DFT results

AM05 gives CdLi2SiSe4 in I-4 (-1.6% uniaxial strain parallel to [100]) a theoretical bandgap energy of 2.41 eV. DFT-PBEsol gives rhombohedral ZrPbO3 in R3m a theoretical bandgap energy of 3.01 eV. DFT-HSE06 predicts that Zr2MgGe in P4/mmm has a theoretical bandgap energy of 0.00 eV. DFT (LDA) predicts that Cu3Si in Pmmm has a theoretical bandgap energy of 0.00 eV.